{"compound": "Au1 Rh1 Sn4", "space_group": "No. 123", "method": "r2SCAN", "average volume per atom [Å³ per atom]": 23.1}
{"compound": "NaInPu2Cl8", "space_group": "P2/m", "method": "r²SCAN+rVV10", "average volume per atom [Å³ per atom]": 30.1}
{"compound": "In3 Mg1 Sc12", "space_group": "No. 123", "method": "r2SCAN", "average volume per atom [Å³ per atom]": 23.5}
{"compound": "ordered Ni₃Sn₀.₂Ge₀.₈", "space_group": "No. 123", "method": "r2SCAN", "average volume per atom [Å³ per atom]": 11.3}
{"compound": "S1 Sb2 Sc3", "space_group": "No. 164", "method": "r2SCAN", "average volume per atom [Å³ per atom]": 22.7}
{"compound": "CsTcF6", "space_group": "R-3m", "method": "r2SCAN", "average volume per atom [Å³ per atom]": 18.5}
{"compound": "Ni5 O22 P6", "space_group": "No. 14", "method": "r²SCAN+U", "average volume per atom [Å³ per atom]": 12.3}
{"compound": "CeCoAl", "space_group": "C2/m", "method": "r2SCAN", "average volume per atom [Å³ per atom]": 18.4}